{"compound": "NbBiSe₄", "space_group": "Cmmm", "method": "MACE-MPA-0 (machine-learned potential)", "remark": "without LO-TO splitting", "highest optical phonon frequency at Γ [cm^-1]": 205}